Computed values

DFT-PBEsol predicts that the Y6MoSb2 (10-10) surface (P-62m) (film thickness 21.0 Å) has a surface energy σ of 0.98 J m-2.

DFT-r2SCAN predicts that the (100) surface of Zn2Ga2Al3 (C2/m) (22.8 Å film) has a surface energy σ of 0.78 J m-2.

EAM (force field) gives the AuAg4 (110) surface (I4/m) (film thickness 4.5 Å) a surface energy σ of 1.08 J m-2.

DFT-PBEsol predicts that the ReTe2 (001) surface (Pa-3) (film thickness 6.5 Å) has a surface energy σ of 0.28 J m-2.

HISS+SOC gives the Be4CdTe5 (100) surface (I-4m2) (film thickness 4.1 Å) (remark: doubtful: it includes the strain energy of another functional's geometry) a surface energy σ of 0.29 J m-2.

PET-MAD-S 1.6 (machine-learned potential) predicts that the Au2AgSn4 (10-11) surface (R-3m) (film thickness 7.8 Å) has a surface energy σ of 0.55 J m-2.

SevenNet-l3i5 (machine-learned potential) predicts that the (0001) surface of Sc4RhNi2 (R-3m) (14.4 Å film) has a surface energy σ of 0.54 J m-2.

optB88-vdW predicts that the Ag2Cu4Al (11-20) surface (R3m) (film thickness 5.5 Å) (remark: doubtful: it includes the strain energy of another functional's geometry) has a surface energy σ of 1.44 J m-2.